GaAl2Br9 (No. 164)
functional: LDA
remark: doubtful: it includes the strain energy of another functional's geometry
formation energy from the elements: -1.02 eV/atom

RuFeAl2 (No. 123)
functional: PBEsol
formation energy from the elements: -0.48 eV/atom

InGa3Al2N6 (No. 8)
functional: PET-OMat-S (machine-learned potential)
formation energy from the elements: -0.70 eV/atom

BaPbZrNbO6 (No. 131)
functional: PBEsol
formation energy from the elements: -2.72 eV/atom

KLaHf2O6 (No. 38)
functional: MACE-MPA-0 (machine-learned potential)
formation energy from the elements: -3.45 eV/atom

La2NiCuSb4 (No. 115)
functional: revPBE
formation energy from the elements: -0.67 eV/atom

Mg3S2Se (No. 156)
functional: PBE
remark: doubtful: it includes the strain energy of another functional's geometry
formation energy from the elements: -1.36 eV/atom

Al2CdSe4 (Fd-3m)
functional: PBEsol
formation energy from the elements: -0.77 eV/atom

hexagonal dicobalt germanide
functional: MACE-MPA-0 (machine-learned potential)
formation energy from the elements: -0.10 eV/atom

LaAgAl3 (No. 107)
functional: SevenNet-0 (machine-learned potential)
formation energy from the elements: -0.44 eV/atom

SrLaNi2S6 (No. 225)
functional: PET-OMat-S (machine-learned potential)
formation energy from the elements: -0.91 eV/atom

hexagonal molybdenum disilicide
functional: PBE
remark: doubtful: it includes the strain energy of another functional's geometry
formation energy from the elements: -0.47 eV/atom
experimental value: MoSi2 (I4/mmm): formation enthalpy -132 kJ/mol, or -0.456 eV/atom